Simulation summary

[r2SCAN, with a core hole] ScCO3(OH) (C2/m), element: O: mean O 1s binding energy with a core hole = 532.04 eV, range of the O 1s binding energies over the sites = 7.64 eV
[PBEsol] Sc₃CdC (Pm3̄m): formation energy = -0.51 eV per atom
[r2SCAN, of the electrons alone, at long wavelengths] SnBrF (P21): birefringence = 0.219, refractive index = 2.161
[r²SCAN] YZrCo₂Ge₄ (Immm): volume = 16.6 Å³ per atom
[vdW-DF-cx] Ge₂As₂Te₂Se₃ (P3̄m1): calculated least direct gap = 0.22 eV
[HSE06] Bi₄CdSe₇ (P3̄m1): calculated least direct gap = 0.70 eV
[PBE] RbBi₂F₇ (Cmm2): electron mass in the lightest direction = 0.38 mₑ, electron mass in the heaviest direction = 5.18 mₑ, density-of-states mass of the electrons = 1.69 mₑ, electrons' distance to the next band at their edge = 0.37 eV, electrons' least distance to the next band, among the states near their edge = 0.16 eV, hole mass in the lightest direction = 0.65 mₑ
[r²SCAN] CaMgZnN2 (P-3m1): magnetic moment = 0.00 μB per atom